Computed values

Within ωB97X-D3(BJ), gaseous CrO3 (name: chromium trioxide) is found to have a Hirshfeld charge on the Cr atom of 0.95 e and a Hirshfeld charge on each O atom of -0.32 e.
Within ωB97X-D3(BJ), gaseous CrO2H(OiPr)⁺ (doublet, rearranged, cation of: hydrido(isopropoxo)dioxochromium) is found to have a Hirshfeld charge on the Cr atom of 0.96 e and a Hirshfeld spin population on the Cr atom of 1.16.
gaseous CrH2⁻ (sextet, anion of: chromium dihydride) was studied in ωB97X-D3(BJ), where its Hirshfeld charge on the Cr atom equals -0.32 e, its Hirshfeld charge on each H atom equals -0.34 e, its Hirshfeld spin population on the Cr atom equals 4.92 and its Hirshfeld spin population on each H atom equals 0.04.